[r2SCAN] ZnNi3B2 (P6222, No. 180): formation energy = -0.25 eV per atom
[r2SCAN+rVV10] ZnOHF (Pnma, No. 62): computed band gap = 3.37 eV [lab value: ZnOHF (Pna21): optical gap = 3.6 eV (298 K, direct transition assumed in Tauc analysis, UV-Vis Tauc plot)]